Q: What does PW6B95-D3(BJ)//ωB97X-D3(BJ) give for the gas-phase abstraction MoH2(EtCp)2 + NH2 → MoH(EtCp)2 + NH3 (remark: the same calculation in ωB97M-V missed its lab check on transition metals' reaction enthalpies)?
A: The reaction enthalpy at 298 K is -166.3 kJ/mol.

Q: What does CCSD(T)//ωB97X-D3(BJ) give for the gas-phase abstraction Zn(CH3)2 + Cl → Zn(CH2)(CH3) + HCl?
A: The reaction enthalpy at 298 K is -8.3 kJ/mol.

Q: What does ωB97M-V//ωB97X-D3(BJ) give for the gas-phase protolysis Rh(MeCp)(chd) + CH3SH → Rh(CH3S)(chd) + MeCpH (MeCpH: 1-methylcyclopentadiene, chd: 1,3-cyclohexadiene) (remark: this method missed its lab check on transition metals' reaction enthalpies)?
A: The reaction enthalpy at 298 K is 127.0 kJ/mol, the Gibbs energy of reaction at 100 °C and 1 bar is 119.6 kJ/mol, the Gibbs energy of reaction at 200 °C and 1 bar is 117.7 kJ/mol, the Gibbs energy of reaction at 300 °C and 1 bar is 115.8 kJ/mol and the Gibbs energy of reaction at 400 °C and 1 bar is 114.1 kJ/mol.

Task: estimate the r²SCAN-D4//ωB97X-D3(BJ) result for the gas-phase ligand exchange Co(Me-amd)2 + Zn(C2H5)2 → Co(Me-amd)(C2H5) + Zn(Me-amd)(C2H5) (Me-amd: N,N'-dimethylacetamidinate) (remark: not checked against measurements; a ground state's spin is unsure).
Answer: reaction enthalpy at 298 K 55.6 kJ/mol

Q: What does r²SCAN-D4//ωB97X-D3(BJ) give for the gas-phase protolysis Pt(CH3)(cod)(OH) + H2O → Pt(cod)(OH)2 + CH4 (cod: 1,5-cyclooctadiene) (remark: the same calculation in ωB97M-V missed its lab check on transition metals' reaction enthalpies)?
A: The reaction enthalpy at 298 K is -20.9 kJ/mol.

Task: estimate the r²SCAN-D4//ωB97X-D3(BJ) result for the gas-phase abstraction Pt(CH3)2(cod) + NH2 → Pt(CH2)(CH3)(cod) + NH3 (cod: 1,5-cyclooctadiene) (remark: the same calculation in ωB97M-V missed its lab check on transition metals' reaction enthalpies).
Answer: reaction enthalpy at 298 K -46.4 kJ/mol

Task: estimate the PW6B95-D3(BJ)//ωB97X-D3(BJ) result for MoCl5 + Al(N(CH3)2)3 → Mo(N(CH3)2)Cl4 + Al(N(CH3)2)2Cl (ligand exchange, gas phase) (remark: not checked against measurements).
Answer: reaction enthalpy at 298 K -119.3 kJ/mol

Task: estimate the PBE0-D3(BJ)//ωB97X-D3(BJ) result for the gas-phase abstraction VOCl3 + SiCl3 → VOCl2 + SiCl4 (remark: the same calculation in ωB97M-V missed its lab check on transition metals' reaction enthalpies).
Answer: reaction enthalpy at 298 K -138.0 kJ/mol

Task: estimate the PBE0-D3(BJ)//ωB97X-D3(BJ) result for the gas-phase reaction between WO2Cl2 and HF yielding the addition product WO(OH)Cl2F (remark: not checked against measurements).
Answer: reaction enthalpy at 298 K -63.1 kJ/mol

Task: estimate the CCSD(T)//ωB97X-D3(BJ) result for MoOCl4 + CH3SH → MoO(CH3S)Cl3 + HCl (gas-phase protonolysis) (remark: the same calculation in ωB97M-V missed its lab check on transition metals' reaction enthalpies).
Answer: reaction enthalpy at 298 K -21.3 kJ/mol

Q: What does CCSD(T)//ωB97X-D3(BJ) give for the gas-phase protolysis TiCpCl2F + HF → TiCpClF2 + HCl (remark: the same calculation in ωB97M-V missed its lab check on transition metals' reaction enthalpies)?
A: The reaction enthalpy at 298 K is -10.3 kJ/mol.

Q: What does PW6B95-D3(BJ)//ωB97X-D3(BJ) give for the abstraction reaction Cl + Sb(N(CH3)2)3 → Sb(CH3NCH2)(N(CH3)2)2 + HCl (gas phase)?
A: The reaction enthalpy at 298 K is -60.2 kJ/mol.